compound  case  theory  remark  result
α-cristobalite SiO$_2$(101) with single silanols (one OH per surface Si) at 4.9 per nm²  reaction O-WF5* + BH3 → O-WHF4* + BH2F (ligand swap with a co-reactant; following O-H* + WF6 → O-WF5* + HF; the grafted W is bonded to one O of the surface), periodic surface cell, 1.63 nm²  transition-state theory on RPBE//r2SCAN+rVV10  not checked against measurements; a higher saddle may lie on the way; a lower path may exist  log10 of the reaction rate per free site in s⁻¹ from the gas at 1 Torr and 100 °C -9.2; log10 of the reaction rate per free site in s⁻¹ from the gas at 1 Torr and 200 °C -7.0; log10 of the reaction rate per free site in s⁻¹ from the gas at 1 Torr and 300 °C -5.6; log10 of the reaction rate per free site in s⁻¹ from the gas at 1 Torr and 400 °C -4.5; log10(k/s⁻¹) from the adsorbed state at 100 °C -3.1; log10(k/s⁻¹) from the adsorbed state at 200 °C 0.2
(2×1)-reconstructed Si(100) carrying one Cl on every dimer atom  etch step (*Si)SiCl3 + Br(g) → *Si• + SiBrCl3(g) (Br• breaking the last Si-Si back bond; once the site has reacted with 2 Cl2), 1.18 nm^2 surface supercell  transition-state theory on HSE06-D3(BJ)//r2SCAN+rVV10 with a ωB97M-V cluster correction  r2SCAN+rVV10 missed its lab check on barriers; a lower path may exist; includes the strain of a crowded layer; semilocal DFT tends to lower or remove radicals' barriers; without the halogen atom's spin-orbit coupling  log10 of the reaction rate per free site (s⁻¹) from the gas at 1 Torr and 25 °C -6.0; log10 of the reaction rate per free site (s⁻¹) from the gas at 1 Torr and 250 °C -1.6; log10 of the reaction rate per free site (s⁻¹) from the gas at 1 Torr and 600 °C 0.8